Simulation summary

Calculations on a sheet of Bi2Te3 (two layers, parallel, Te over a deeper Te) with RPBE+D3 yield an electron affinity of 4.25 eV.